C8H12BGaIN4S2 (space group C2/m) by r2SCAN+rVV10 -> average Bader volume per Ga atom 16.4 Å^3, average Bader volume per B atom 2.5 Å^3, average Bader volume per C atom 9.3 Å^3, average Bader volume per N atom 11.4 Å^3, average Bader volume per H atom 7.2 Å^3, average Bader volume per S atom 28.6 Å^3
Al1 Co1 La3 S7 (space group P6₃, no. 173) by DFT-r2SCAN -> band-gap shift per unit pressure -44.8 meV/GPa, calculated volume deformation potential of the band gap a_V 2.59 eV, calculated derivative of the smallest direct gap with respect to ln V 2.43 eV, d ln μ/d ln V of the magnetic moment μ 0.10, hydrostatic bulk modulus 57.7 GPa
Ca2 O6 Sm1 Ta1 (space group Pc, no. 7) by DFT-HSE06 (remark: 4f levels left out) -> calculated lowest direct bandgap 6.13 eV, calculated E_gap with SO coupling 5.97 eV, calculated lowest direct bandgap including spin-orbit interaction 6.02 eV
C₁₄H₉F₃N₄O (space group P1̄, no. 2) by r2SCAN+rVV10 -> distance to the convex hull 329 meV per atom, cohesive energy 5.19 eV per atom, crystallographic density D_x 1.68 g cm⁻³